Task: estimate the rev-vdW-DF2 result for the band of the symmetric Si-H stretch of SiH2 bonded to Cl and Ge (one mode per cell) at the reacting site after the step SiH2Cl2(g) → SiH2Cl* + Cl* (at two bonded surface atoms (bare Ge and bare Ge)) on otherwise H-passivated (110) surface of Si (cell area 1.3 nm²) (remark: the product may have lower forms).
Answer: harmonic vibrational wavenumber ν̃ 2145 cm^-1

Task: estimate the PBEsol result for the band of the bend of OH bonded to Si (one mode per cell) at the reacting site after the step O-H* + RuCp2 → O-Ru(C5H5)* + CpH on α-cristobalite SiO2(101) with a single-silanol density of 4.9 nm⁻² (cell area 1.6 nm²) (remark: such values missed their lab check in r2SCAN+rVV10; the product may have lower forms).
Answer: harmonic vibrational wavenumber ν̃ 1051 cm^-1